Simulation summary

a-InGaZnO4 cooled at a rate of 270 × 10¹² K/s, O atom (bonded to 1 In, 1 Ga and 1 Zn; to 2 In, 1 Ga and 1 Zn without the defect; 1.55 Å from the defect) at interstitial H (charge -1; as a hydroxyl; nearest metals Zn at 2.6 Å, In at 2.7 Å, In at 2.7 Å, In at 2.7 Å and In at 2.9 Å); HSE06 on r²SCAN geometries (remark: such values missed their lab check; a learned potential made the glass; it may ionize in a larger cell; metals trap two of the electrons, and in HSE06 such forms are almost never as stable as charge +1); ¹⁷O quadrupole coupling C_Q (eQV_zz/h) 3.05 MHz